At the DFT (LDA) level, RbTlCu<sub>4</sub>Cl<sub>4</sub>I<sub>2</sub> in Pm, No. 6 (remark: doubtful) shows a hole mass (harmonic mean over directions) of 6.138 m_e. At the PET-OMat-S (machine-learned potential) level, Co3Bi in I4/mmm shows a shear modulus (Hill average) of 38.80 GPa, a Young's modulus (Hill average) of 106.1 GPa, an elastic constant C11 of 190.2 GPa, an elastic constant C12 of 109.7 GPa, an elastic constant C13 of 110.0 GPa and an elastic constant C33 of 164.6 GPa. At the OFR2 level, Hf2SnS4Se2 in P3m1 shows a hole mass (harmonic mean over directions) of 0.332 m_e. At the DFT-r2SCAN level, Ti2Sn in P63/mmc shows a calculated band gap of 0.00 eV. At the DFT-r2SCAN level, VNiSb in P6<sub>3</sub>/mmc, No. 194 (remark: doubtful) shows a bulk modulus of 126 GPa. According to r2SCAN+rVV10, Nb<sub>4</sub>Cu<sub>3</sub>Rh in Pmmm, No. 47 (on the lattice of Nb4Ir3Rh) has a density of states within about 0.2 eV of the Fermi level of 0.841 states/eV per atom. According to AM05, Hf<sub>2</sub>Ti<sub>4</sub>NiSb in Pm, No. 6 (remark: doubtful: it includes the strain energy of another functional's geometry) has a formation energy of -0.24 eV/atom. At the LDA (VWN) level, Co2Al3 in P-3m1 (on the lattice of Co2Ga3) shows a density of states within about 0.2 eV of the Fermi level of 0.783 states/eV per atom.